Compound	Space group	Case	Theory	Result	measured
hexagonal Be	P6₃/mmc, #194	applied [0001]–[112̄0] shear of +5.4%	PBEsol	electron-phonon resistivity at 300 K 3.8 μΩ·cm	unstrained Be (α hcp, P63/mmc): resistivity = 4 μΩ cm (293 K)
cubic MnTiF₆	Fm3̄m, #225	uniaxially strained by -1% along [111]	PBEsol+DMFT	largest local d moment surviving at long times in the paramagnet 4.905 μB; largest instantaneous d-shell moment m_inst 4.914 μB	-